Crystal; Space group; Case; Functional; Principal ¹³C hyperfine value (smallest in size) [MHz]; Principal ¹³C hyperfine value (middle in size) [MHz]; Principal ¹³C hyperfine value (largest in size) [MHz]; Core-polarization part of the isotropic ¹³C hyperfine coupling [MHz]
C; Fd-3m; Mn on C's site, charge +1, spin 1, about C3v symmetry, nucleus: C with 4 C at 1.54 Å, 3.56 Å from the atom with the most spin, mean of 6 alike; hybrid DFT (HSE06); -0.21; -0.26; 1.30; -0.03
4H-SiC; -; C_{Si}-Al_{Si} complex, 4H polytype, charge 0, spin 1/2, on the quasi-cubic site of Si and the quasi-cubic site of Si, about C1 symmetry, nucleus: C with 3 Si at 1.85 to 1.87 Å and 1 Al at 1.96 Å, 3.26 Å from the atom with the most spin; hybrid DFT (HSE06); -0.41; -0.52; 29.6; -11.4